Simulation summary

When Al3NP2 (Imm2) is calculated with PBEsol, the heat of formation is -0.7 eV per atom.